DFT results

formula & symmetry & case & theory & remark & result \\
\hline
W & Im-3m & C-O pair (interstitial C and interstitial O), 108-site supercell, 3.63 Å apart, sharing 1 host neighbour, C beside 6 W, O beside 4 W & RPBE on rescaled r²SCAN geometries & not checked against measurements; the interaction reaches far, so further shells and periodic images may matter & binding energy E_b (positive values indicate an attractive interaction) 0.282 eV \\
Mo (molybdenum) & Im-3m & H_i–H_i defect pair, supercell of 108 sites, pair distance 2.75 Å, 1 shared host neighbour, each H with 4 neighbouring Mo & PBEsol on rescaled r²SCAN geometries & not checked against measurements & binding energy E_b (positive values indicate an attractive interaction) 0.009 eV \\
one F atom on free-standing monolayer h-BN with a four-atom hole (one B and its three neighbours) & - & - & HSE06-D3(BJ) on r²SCAN+rVV10 geometries & barely checked against measurements & atomic binding energy at the strongest binding site (free-atom reference, exothermic positive) 4.05 eV; energy relative to ½ F2, at its deepest site -3.29 eV; deepest-site energy with respect to the adsorbed atom on the undefected layer -2.96 eV \\
single Re adatom on a free-standing pristine 1T-PtS2 monolayer & - & - & rev-vdW-DF2 on r²SCAN+rVV10 geometries & the same calculation in r2SCAN+rVV10 missed its lab check; may not be converged; at its deepest site the atom has taken the place of one Pt, which it pushed off & E_sheet + E_free atom − E_sheet+atom at the most stable site 5.26 eV \\